Simulation summary

| Formula | Symmetry | System | Method | Remark | Surface energy σ [J/m2] |
|---|---|---|---|---|---|
| (101) RuCuAl4 surface | P4/mmm | 6.7 Å thick layer | r2SCAN meta-GGA | doubtful: it includes the strain energy of another functional's geometry | 1.36 |
| (110) Zr2TiNb2N5 surface | I4mm | 6.6 Å thick layer | SevenNet-0 (machine-learned potential) | doubtful: the cell's symmetry or starting geometry may have kept it from a lower structure | 1.04 |
| (11-20) Pb2CdSnTe4 surface | R3m | 4.5 Å thick layer | r2SCAN meta-GGA | - | 0.15 |
| (110) Ru3RhAl4 surface | P4/mmm | 10.5 Å thick layer | rev-vdW-DF2 | doubtful: it includes the strain energy of another functional's geometry | 2.49 |
| (110) Ti2MoAu surface | Fm-3m | 8.9 Å thick layer | DFT (PBEsol) | - | 2.17 |
| (100) SrMgPt2Sn surface | I-4m2 | 8.7 Å thick layer | r2SCAN meta-GGA | - | 1.02 |
| (100) Ca2MgPd2 surface | Immm | 8.6 Å thick layer | vdW-DF-cx | doubtful: it includes the strain energy of another functional's geometry | 1.14 |
| RbLiCl2 | P4/nmm | (100) surface, 7.1 Å film | PET-MAD-S 1.6 (machine-learned potential) | - | 0.23 |
| Ti3Ga | Pmmn | (001) surface, 10.2 Å film | HSE06 hybrid DFT | doubtful: it includes the strain energy of another functional's geometry | 2.04 |
| (010) CaZr5N6 surface | C2/m | 14.6 Å thick layer | DFT (PBEsol) | - | 3.24 |
| NaCuF3 | Pnma | (100) surface, 8.3 Å film | DFT (PBEsol) | - | 0.38 |
| (010) Y2PdAuAl4 surface | Amm2 | 8.7 Å thick layer | HSE06 hybrid DFT | doubtful: it includes the strain energy of another functional's geometry | 1.53 |